We ran r2SCAN+rVV10 on a surface Al atom (bonded to 6 Ru and 3 Al, and to F of the adsorbate; 0.1 Å above the adsorbate-free surface's top heavy atom) beside adsorbed atomic F on bare RuAl(110) (coverage 1.00 per nm²) and found that its length of the shortest aluminum–ruthenium bond is 2.50 angstrom, its Al-Ru bond length (max) is 2.77 angstrom, its minimum Al–Al bond length is 2.87 angstrom, its longest Al–Al bond is 2.98 angstrom and its r(Al_surf–F_ads) is 1.76 angstrom.